{"compound": "cubic Yb3InC", "space_group": "Pm-3m", "system": "-1% uniaxial deformation along [111]", "method": "GAM", "density of states within about 0.2 eV of the Fermi level [states/eV per atom]": 1.475, "energy relative to the unstrained cell [meV/atom]": 0.556, "uniaxial stress, positive in tension [GPa]": -0.513}